DFT-r2SCAN gives the Σ41 (910)[001] symmetric tilt grain boundary in fcc Ir a shortest Ir-Ir distance of 2.32 Å.